With r²SCAN+rVV10, we obtain for TbMgGa in P-62m a D_calc of 6.28 g/cm^3, an energy above the convex hull of competing phases of -55 meV/atom and an electronic DOS g(EF) of 0.11 per eV per atom.